Computed values

[DFT-r2SCAN] orthorhombic IrSi (space group Pnma), K diffusion by exchange with a vacancy, on Si's site, paired with a vacancy of Si, axes b < a < c (remark: not checked against measurements; may not be converged with the cell's size; the host rearranges differently round the pair and the lone vacancy; in the lowest pair an atom of Ir has filled the Si vacancy and left its own site empty): solute–vacancy binding energy (positive = attractive) = 2.37 eV
[HSE06 on r2SCAN geometries] amorphous In-Zn oxide (In:Zn = 1:3), Zn atom (bonded to 4 O; 3.42 Å from the defect) at interstitial H (charge -1; as H on metal; nearest metals Zn at 1.6 Å, In at 1.9 Å, Zn at 2.4 Å, Zn at 3.1 Å and Zn at 3.4 Å) (remark: such values missed their lab check; a learned potential made the glass; usually not the lowest form at this charge): C_Q (e²qQ/h) of ⁶⁷Zn = -22.1 MHz
[r2SCAN with HSE06 band edges] orthorhombic PbZrO₃ (space group Pbam), Auᵢ (remark: a lower state may be missing; the carriers may be the host's own): zero-phonon line energy E_ZPL for capture of a hole by the defect with charge -1 = 2.21 eV, Franck–Condon shift for hole capture at charge -1 = 0.77 eV, average vibrational quantum for hole capture by a center of charge -1 = 44 meV, lower bound on the Huang–Rhys factor S for hole capture in charge state -1 = 17.7, classical barrier for nonradiative hole capture in charge state -1 = 0.67 eV, emission linewidth at room temperature for hole capture by the -1 charge state = 0.52 eV
[HSE06 on r2SCAN geometries] amorphous phase of In-Ga-Zn-O with 3:2:1 cation stoichiometry, In atom (bonded to 5 O; 3.18 Å from the defect) at an O vacancy with two H 2.1 and 4.1 Å away (charge +2; as one H on metal and a hydroxyl; the missing O was bonded to 1 In and 2 Ga; the metals nearest to the vacant site are Ga at 2.4 Å, In at 2.5 Å, Ga at 2.6 Å, In at 3.2 Å and In at 3.3 Å) (remark: such values missed their lab check, which had only other elements; a learned potential made the glass): C_Q(¹¹⁵In) = 120 MHz
[DFT-r2SCAN] amorphous In-Ga-Zn oxide (In:Ga:Zn = 1:2:1), In atom (bonded to 6 O at 2.07 to 2.50 Å), defect-free, quenched sample 6 (remark: such values missed their lab check, which had only other elements; a learned potential made the glass): C_Q(¹¹⁵In) = 382 MHz, asymmetry parameter η of the electric field gradient tensor = 0.64
[r2SCAN+rVV10] free-standing (100) slab of tetragonal (P42/nmc) ZrO₂ with 8 cation layers, indexed on a 3.6 × 3.6 × 5.2 Å cell, with 1 NH3 taken up on each face per 37 Å² cell (remark: not checked against measurements; it may have no barrier to the lower form; only metastable): ΔE above the lowest-energy configuration found for the same film = 41 meV per cation
[RPBE] Sb monomer on bare RuAl(110) (remark: not checked against measurements): energy of adsorption from the free atom (negative for stable adsorption) = -3.594 eV
[RPBE at r2SCAN's lattice] cubic In₂O₃, C_{O}-Ga_{In} associate, charge +4, C1 symmetry, local vibrational mode: the highest of 3 found about its light atoms, an asymmetric O-C-O stretch (remark: its lab check passed, but had no case like this; the defect has a further local mode, which wasn't calculated): vibrational frequency in the harmonic approximation = 1449 cm-1